Computed values

At the BEEF-vdW level, Nb<sub>3</sub>ZrC<sub>4</sub> in R-3m, #166 shows a DOS within ~0.4 eV of E<sub>F</sub> of 0.346 states/eV per atom.
According to HISS, Ni2AgIn in P-6m2 has a DOS within ~0.4 eV of E<sub>F</sub> of 0.401 states/eV per atom.
According to HSE06+D3(BJ), a neutral arsenic vacancy defect (Vac<sub>As</sub>) (site 3 of 4) in As<sub>8</sub>Te<sub>3</sub> in C2/m, #12 (33-atom supercell) has a DOS within ~0.4 eV of E<sub>F</sub> of 0.270 states/eV per atom.
According to DFT-r2SCAN, vanadium-site iron (Fe<sub>V</sub>) (next to 8 V) in RhV<sub>8</sub> in I4/mmm, #139 (on 1 of 24 sublattice sites) has a DOS within ~0.4 eV of E<sub>F</sub> of 0.987 states/eV per atom.
At the DFT-PBEsol level, neutral antisite platinum on the gold sublattice (Pt<sub>Au</sub>) in AuPt in P4/nmm, #129 (36-atom supercell) shows a DOS within ~0.4 eV of E<sub>F</sub> of 0.916 states/eV per atom.
At the DFT-HSE06 level, chromium-site cobalt (Co<sub>Cr</sub>) in Cr<sub>2</sub>CaB<sub>6</sub> in Immm, #71 (on 1 of 6 sublattice sites) (remark: doubtful: the average over energy may be far from the value at the Fermi level itself, and can even change the other way) shows a DOS within ~0.4 eV of E<sub>F</sub> of 0.303 states/eV per atom.
At the DFT-PBEsol level, silver-site cadmium (Cd<sub>Ag</sub>) in AgFe<sub>2</sub>S<sub>3</sub> in Cmce, #64 (on 1 of 4 sublattice sites) shows a DOS within ~0.4 eV of E<sub>F</sub> of 0.721 states/eV per atom.
According to DFT-HSE06, tantalum-site manganese (Mn<sub>Ta</sub>) (next to 3 Nb and 5 W) in W<sub>8</sub>NbTa<sub>3</sub> in P3m1, #156 (on 1 of 12 sublattice sites) has a DOS within ~0.4 eV of E<sub>F</sub> of 0.366 states/eV per atom.
According to MS-PBEl, a neutral Ru vacancy in RuRh3 in Pm-3m (32-atom cell) has a DOS within ~0.4 eV of E<sub>F</sub> of 1.117 states/eV per atom.
According to LAK, Ru6NiCu2Al5 in P4mm has a DOS within ~0.4 eV of E<sub>F</sub> of 0.869 states/eV per atom.
According to DFT-PBEsol, Ni substituting for Pt (next to 8 Al and 4 Pt) in MnPt3Al2 in P4/mmm (1 in 12) has a DOS within ~0.4 eV of E<sub>F</sub> of 0.345 states/eV per atom, a net spin magnetic moment per cell of 0.000 Bohr magnetons and a largest on-site spin moment of 3.704 Bohr magnetons.
According to HSEsol, nitrogen-site phosphorus (P<sub>N</sub>) in InZr<sub>3</sub>N in Cmcm, #63 (on 1 of 6 sublattice sites) has a DOS within ~0.4 eV of E<sub>F</sub> of 0.415 states/eV per atom.